First-principles data

ScCuSe2 (space group R-3m) by PBEsol => directionally averaged hole effective mass (harmonic mean) 0.343 m₀, C11 66.34 GPa, C12 27.27 GPa, C13 48.32 GPa, C33 204.6 GPa
BaNiO3 (space group P63mc), +2% biaxial strain in the (10-10) plane by PBEsol => directionally averaged hole effective mass (harmonic mean) 2.031 m₀, energy difference ΔE with respect to the unstrained lattice 4.732 meV/atom, mean in-plane normal stress in the tension-positive convention 3.176 GPa